{"formula": "mono-Cl-terminated Si(100)-(2×1) (one Cl bonded to each dimer atom)", "case": "etch step (*Si)SiCl3 + Br(g) → *Si• + SiBrCl3(g) (Br• breaking the last Si-Si back bond; once the site has reacted with 2 Cl2), 1.18 nm² slab cell", "xc": "transition-state theory on r²SCAN+rVV10", "remark": "this method missed its lab check on barriers; a lower path may exist; includes the strain of a crowded layer; semilocal DFT tends to lower or remove radicals' barriers", "common logarithm of the elementary-step rate constant in s⁻¹ at 25 °C, referenced to the adsorbed state": 3.2, "common logarithm of the elementary-step rate constant in s⁻¹ at 250 °C, referenced to the adsorbed state": 7.3, "common logarithm of the elementary-step rate constant in s⁻¹ at 600 °C, referenced to the adsorbed state": 9.4}
{"formula": "bare Cu(111) surface", "case": "reaction Me* + H* → CH4 (ligand's removal by adsorbed hydrogen; following CH4 → Me* + H*), in-plane supercell area 0.88 nm²", "xc": "transition-state theory on r²SCAN+rVV10", "remark": "not checked against measurements", "log k (base 10, s⁻¹), 100 °C": 0.3, "log k (base 10, s⁻¹), 200 °C": 3.2, "log k (base 10, s⁻¹), 300 °C": 5.0, "log k (base 10, s⁻¹), 400 °C": 6.3}
{"formula": "bare GaN(10-10) slab with one Sc replacing the nearest like top-layer atom that is not bonded to the active site", "case": "reaction Ga(CH3)3(g) → Ga(CH3)2* + CH3* (dissociative adsorption; Ga(CH3)2 goes to the N atom and CH3 to the Ga atom) at two bonded surface atoms (bare Ga and bare N), in-plane supercell area 1.32 nm²", "xc": "transition-state theory on ωB97M-V//r²SCAN+rVV10", "remark": "r2SCAN+rVV10 missed its lab check on barriers", "log k (base 10, s⁻¹) referenced to the adsorbed state, T = 700 °C": 11.9, "log k (base 10, s⁻¹) referenced to the adsorbed state, T = 900 °C": 12.0, "log k (base 10, s⁻¹) referenced to the adsorbed state, T = 1100 °C": 12.1}
{"formula": "hydroxylated bixbyite In2O3(111) surface with a bridging OH density of 3.4 nm⁻²", "case": "reaction O-H* + O-In(NMe2)2* → (O)2In(NMe2)* + HNMe2 (later ligand exchange; following O-H* + In(NMe2)3 → O-In(NMe2)2* + HNMe2; the grafted In is bonded to two O of the surface), in-plane supercell area 1.78 nm²", "xc": "transition-state theory on ωB97M-V//r²SCAN+rVV10", "remark": "r2SCAN+rVV10 missed its lab check on barriers; the products lie above the transition state", "log k (base 10, s⁻¹), 100 °C": 11.5, "log k (base 10, s⁻¹), 200 °C": 11.8, "log k (base 10, s⁻¹), 300 °C": 11.9, "log k (base 10, s⁻¹), 400 °C": 12.1}
{"formula": "unpassivated TiN(100) surface", "case": "reaction SiCl3* → SiCl2* + Cl* (further dissociation; following Si2Cl6 → SiCl3* + SiCl3*; the grafted Si is bonded to no atom of the surface; SiCl3 = trichlorosilyl), in-plane supercell area 1.16 nm²", "xc": "transition-state theory on r²SCAN+rVV10", "remark": "not checked against measurements; its electronic state is in doubt", "log k (base 10, s⁻¹), 100 °C": 2.6, "log k (base 10, s⁻¹), 200 °C": 4.9, "log k (base 10, s⁻¹), 300 °C": 6.3, "log k (base 10, s⁻¹), 400 °C": 7.3}
{"formula": "α-cristobalite SiO2(101) with a single-silanol density of 4.9 nm⁻²", "case": "reaction O-Al(OH)(OiPr)* + H2O → O-Al(OH)2* + iPrOH (co-reactant's ligand exchange; following O-H* + AlMe2(OiPr) → O-AlMe(OiPr)* + CH4 and then O-AlMe(OiPr)* + H2O → O-Al(OH)(OiPr)* + CH4; the grafted Al is bonded to one O and one OH of the surface), A_cell = 1.63 nm²", "xc": "transition-state theory on RPBE//r²SCAN+rVV10", "remark": "r2SCAN+rVV10 missed its lab check on barriers; the products lie above the transition state", "decadic logarithm of the unimolecular rate constant (s⁻¹) for reaction of the adsorbed complex at 100 °C": 10.9, "decadic logarithm of the unimolecular rate constant (s⁻¹) for reaction of the adsorbed complex at 200 °C": 11.3, "decadic logarithm of the unimolecular rate constant (s⁻¹) for reaction of the adsorbed complex at 300 °C": 11.5, "decadic logarithm of the unimolecular rate constant (s⁻¹) for reaction of the adsorbed complex at 400 °C": 11.7}
{"formula": "a-AlOF", "case": "ligand transfer F* + SiCl(CH3)3 → Cl* + SiF(CH3)3, which hands Cl to a top Al atom (originally bonded to 4 F and 2 O), 1.39 nm² slab cell", "xc": "transition-state theory on rev-vdW-DF2//r²SCAN+rVV10", "remark": "r2SCAN+rVV10 missed its lab check on barriers; one site of one small amorphous model; the starting site has a lower form", "common logarithm of the elementary-step rate constant in s⁻¹ at 150 °C, referenced to the adsorbed state": 0.3, "common logarithm of the elementary-step rate constant in s⁻¹ at 250 °C, referenced to the adsorbed state": 2.6, "common logarithm of the elementary-step rate constant in s⁻¹ at 350 °C, referenced to the adsorbed state": 4.2}
{"formula": "bare Ni(111) surface", "case": "reaction N2H4 → NH2* + NH2* (dissociative adsorption), in-plane supercell area 0.83 nm²", "xc": "transition-state theory on r²SCAN+rVV10", "remark": "this method missed its lab check on barriers", "log k (base 10, s⁻¹) referenced to the adsorbed state, T = 100 °C": 6.0, "log k (base 10, s⁻¹) referenced to the adsorbed state, T = 200 °C": 7.5, "log k (base 10, s⁻¹) referenced to the adsorbed state, T = 300 °C": 8.5, "log k (base 10, s⁻¹) referenced to the adsorbed state, T = 400 °C": 9.2}
{"formula": "bare Au(111) surface", "case": "reaction TiCl4 → TiCl3* + Cl* (dissociative adsorption), in-plane supercell area 1.16 nm²", "xc": "transition-state theory on r²SCAN+rVV10", "remark": "this method missed its lab check on barriers", "log k (base 10, s⁻¹) referenced to the adsorbed state, T = 300 °C": 7.6, "log k (base 10, s⁻¹) referenced to the adsorbed state, T = 400 °C": 8.2}
{"formula": "H-terminated Ge(110) except at the reaction site", "case": "reaction PH2* + H* → PH* + H2(g) (elimination from an adsorbed fragment; the group's H leaves with the other site's H) at two bonded surface atoms (Ge-PH2 and Ge-H), in-plane supercell area 1.36 nm²", "xc": "transition-state theory on r²SCAN+rVV10", "remark": "not checked against measurements", "log k (base 10, s⁻¹), 300 °C": -3.4, "log k (base 10, s⁻¹), 400 °C": -0.8, "log k (base 10, s⁻¹), 500 °C": 1.1}
{"formula": "clean Si(001)-(2×1) with the top three layers replaced by Ge", "case": "reaction SiH4(g) → SiH3* + H* (dissociative adsorption) at the two atoms of one dimer (bare Ge and bare Ge), in-plane supercell area 2.36 nm²", "xc": "transition-state theory on HSE06-D3(BJ)//r²SCAN+rVV10", "remark": "r2SCAN+rVV10 missed its lab check on barriers", "log k (base 10, s⁻¹) referenced to the adsorbed state, T = 800 °C": 8.5, "log k (base 10, s⁻¹) referenced to the adsorbed state, T = 1000 °C": 9.1}
{"formula": "clean (2×2)-reconstructed InP(111)A surface", "case": "reaction GaCl3(g) → GaCl2* + Cl* (dissociative adsorption; GaCl2 goes to the P atom and Cl to the In atom) at two bonded surface atoms (bare In and bare P), in-plane supercell area 1.80 nm²", "xc": "transition-state theory on ωB97M-V//r²SCAN+rVV10", "remark": "r2SCAN+rVV10 missed its lab check on barriers", "log k (base 10, s⁻¹) referenced to the adsorbed state, T = 400 °C": 11.0, "log k (base 10, s⁻¹) referenced to the adsorbed state, T = 550 °C": 11.3, "log k (base 10, s⁻¹) referenced to the adsorbed state, T = 700 °C": 11.4}
{"formula": "bare Ru(10-10)", "case": "etch step HF(g) → F (on 1 Ru) + H (on 3 Ru) (HF breaking its H-F bond), 0.92 nm² cell", "xc": "transition-state theory on r²SCAN+rVV10", "remark": "not checked against measurements; r2SCAN+rVV10's magnetism here may be an artefact", "common logarithm of the elementary-step rate constant in s⁻¹ at 25 °C, referenced to the adsorbed state": 9.6, "common logarithm of the elementary-step rate constant in s⁻¹ at 250 °C, referenced to the adsorbed state": 10.7, "common logarithm of the elementary-step rate constant in s⁻¹ at 600 °C, referenced to the adsorbed state": 11.3}
{"formula": "bare W(110) surface", "case": "reaction NMe2* → NMe* + CH3* (ligand's decomposition on a metal; following HNMe2 → NMe2* + H), in-plane supercell area 1.13 nm²", "xc": "transition-state theory on RPBE//r²SCAN+rVV10", "remark": "not checked against measurements", "log k (base 10, s⁻¹), 100 °C": -3.7, "log k (base 10, s⁻¹), 200 °C": -0.1, "log k (base 10, s⁻¹), 300 °C": 2.3, "log k (base 10, s⁻¹), 400 °C": 3.9}
{"formula": "β-Si3N4(0001) functionalized with 6.0 NH2 and 6.0 NH per square nanometer", "case": "reaction Si-N-H* + Si2Cl6 → Si-N-Si(SiCl3)Cl2* + HCl (next cycle's ligand exchange; following N-H* + SiCl4 → N-SiCl3* + HCl and then N-SiCl3* + NH3 → N-SiCl2(NH2)* + HCl and then N-SiCl2(NH2)* + NH3 → N-SiCl(NH2)2* + HCl and then N-SiCl(NH2)2* + NH3 → N-Si(NH2)3* + HCl; the grafted Si is bonded to one NH of the surface; SiCl3 = trichlorosilyl), A_cell = 1.50 nm²", "xc": "transition-state theory on HSE06-D3(BJ)//r²SCAN+rVV10", "remark": "r2SCAN+rVV10 missed its lab check on barriers; the products lie above the transition state", "decadic logarithm of the unimolecular rate constant (s⁻¹) for reaction of the adsorbed complex at 100 °C": 10.5, "decadic logarithm of the unimolecular rate constant (s⁻¹) for reaction of the adsorbed complex at 200 °C": 11.2, "decadic logarithm of the unimolecular rate constant (s⁻¹) for reaction of the adsorbed complex at 300 °C": 11.7, "decadic logarithm of the unimolecular rate constant (s⁻¹) for reaction of the adsorbed complex at 400 °C": 12.0}
{"formula": "hydroxylated anatase TiO2(001) (4.7 terminal OH nm⁻²)", "case": "reaction OH* + phenol → OPh* + H2O (surface group's replacement), in-plane supercell area 1.28 nm²", "xc": "transition-state theory on rev-vdW-DF2//r²SCAN+rVV10", "remark": "not checked against measurements; the products lie above the transition state", "log k (base 10, s⁻¹) referenced to the adsorbed state, T = 300 °C": 7.8, "log k (base 10, s⁻¹) referenced to the adsorbed state, T = 400 °C": 8.5}
{"formula": "amorphous Al2O3 with 7.2 OH/nm²", "case": "reaction O-H* + InMe3 → O-InMe2* + CH4 (first ligand exchange), in-plane supercell area 1.11 nm²", "xc": "transition-state theory on r²SCAN+rVV10", "remark": "this method missed its lab check on barriers; one patch of a glass that a learned potential made", "log k (base 10, s⁻¹) referenced to the adsorbed state, T = 100 °C": 7.2, "log k (base 10, s⁻¹) referenced to the adsorbed state, T = 200 °C": 8.4, "log k (base 10, s⁻¹) referenced to the adsorbed state, T = 300 °C": 9.2, "log k (base 10, s⁻¹) referenced to the adsorbed state, T = 400 °C": 9.7}
{"formula": "RuAl(110) surface carrying 1.0 F atoms per nm² on its terrace", "case": "etch step *RuF2 + *F → RuF3(g) (the Ru is an adatom, and takes F from the terrace), 1.00 nm² slab cell", "xc": "transition-state theory on r²SCAN+rVV10", "remark": "not checked against measurements; a higher saddle may lie on the way; r2SCAN+rVV10's magnetism here may be an artefact; the products lie above the transition state", "base-10 logarithm of the rate constant over the barrier, in s⁻¹, at 25 °C": -3.4, "base-10 logarithm of the rate constant over the barrier, in s⁻¹, at 250 °C": 3.5, "base-10 logarithm of the rate constant over the barrier, in s⁻¹, at 600 °C": 7.2}
{"formula": "Si2N2O (amorphous, surface groups per nm²: 1.7 NH2, 3.4 OH, 3.4 NH)", "case": "etch step (*NH)(*O)Si(OH)2 + H2O(g) + H2O(g) → (*O)Si(OH)3 + *NH2 + H2O(g) (H2O breaking the Si-N back bond, with a second H2O as the proton's relay; once the site has reacted with 1 H2O), initial d(Si-O) = 1.62, 1.63, 1.66 Å and d(Si-N) = 1.71 Å at the reacting Si, 1.71 Å bond broken, cell area 1.18 nm²", "xc": "transition-state theory on r²SCAN+rVV10", "remark": "this method missed its lab check on barriers; a higher saddle may lie on the way; its edge-sharing tetrahedra may be unusually reactive; one patch of a glass that a learned potential made; one site of one small amorphous model; the products lie above the transition state; the surface is metastable, as it has a lower form", "decadic logarithm of the barrier-crossing rate constant in s⁻¹ from the adsorbed state at 25 °C": -21.6, "decadic logarithm of the barrier-crossing rate constant in s⁻¹ from the adsorbed state at 250 °C": -7.3, "decadic logarithm of the barrier-crossing rate constant in s⁻¹ from the adsorbed state at 600 °C": 0.4}
{"formula": "(10-14)-oriented MgCl2 surface", "case": "ligand transfer Cl* + Hdmae → dmae* + HCl (dmae = 2-dimethylaminoethoxide), which hands dmae to a top Mg atom (originally bonded to 5 Cl), 1.56 nm² slab cell", "xc": "transition-state theory on rev-vdW-DF2//r²SCAN+rVV10", "remark": "r2SCAN+rVV10 missed its lab check on barriers; a lower path may exist", "common logarithm of the elementary-step rate constant in s⁻¹ at 150 °C, referenced to the adsorbed state": -0.2, "common logarithm of the elementary-step rate constant in s⁻¹ at 250 °C, referenced to the adsorbed state": 2.3, "common logarithm of the elementary-step rate constant in s⁻¹ at 350 °C, referenced to the adsorbed state": 3.9}
{"formula": "H-covered Si0.25Ge0.75(001)-2×1, strained to the lattice of Si (−3.0%)", "case": "reaction H* + H* → H2(g) (recombinative desorption) at neighbouring atoms of two dimers in one row (Si-H and Si-H), 2.36 nm² cell", "xc": "transition-state theory on RPBE//r²SCAN+rVV10", "remark": "r2SCAN+rVV10 missed its lab check on barriers; its electronic state is in doubt; one random arrangement of the alloy", "log10 of the first-order rate constant for barrier crossing in 1/s at 300 °C": -4.5, "log10 of the first-order rate constant for barrier crossing in 1/s at 400 °C": -1.6, "log10 of the first-order rate constant for barrier crossing in 1/s at 500 °C": 0.5}
{"formula": "Ta(110) bearing 3.3 terrace Cl per nm²", "case": "etch step *TaOCl2 + *Cl → TaOCl3(g) (the Ta is an adatom, and takes Cl from the terrace), 1.23 nm² slab cell", "xc": "transition-state theory on r²SCAN+rVV10", "remark": "not checked against measurements; the products lie above the transition state", "base-10 logarithm of the rate constant over the barrier, in s⁻¹, at 25 °C": -2.8, "base-10 logarithm of the rate constant over the barrier, in s⁻¹, at 250 °C": 3.8, "base-10 logarithm of the rate constant over the barrier, in s⁻¹, at 600 °C": 7.3}
{"formula": "hydroxylated monoclinic-phase ZrO2(001) at 7.5 bridging OH per nm²", "case": "reaction O-Zr(NMe2)3* + H2O → O-Zr(NMe2)2(OH)* + HNMe2 (co-reactant's ligand exchange; following O-H* + Zr(NMe2)4 → O-Zr(NMe2)3* + HNMe2; the grafted Zr is bonded to two O and one OH of the surface), A_cell = 1.07 nm²", "xc": "transition-state theory on r²SCAN+rVV10", "remark": "this method missed its lab check on barriers; a higher saddle may lie on the way; a lower path may exist; the barrier may be largely the molecule's release from another site", "decadic logarithm of the unimolecular rate constant (s⁻¹) for reaction of the adsorbed complex at 400 °C": 7.9}
{"formula": "AlN (10-10) surface, otherwise clean", "case": "reaction Ga(C2H5)3(g) + NH2* → NH(Ga(C2H5)2)* + C2H6(g) (exchange with a surface group; the two bonds swap partners) at a surface Al atom, with an H-terminated N neighbour, 1.23 nm² supercell", "xc": "transition-state theory on r²SCAN+rVV10", "remark": "not checked against measurements; crowded by its periodic images", "log k (base 10, s⁻¹) referenced to the adsorbed state, T = 1100 °C": 7.0, "log k (base 10, s⁻¹) referenced to the adsorbed state, T = 1350 °C": 7.9, "log k (base 10, s⁻¹) referenced to the adsorbed state, T = 1600 °C": 8.7}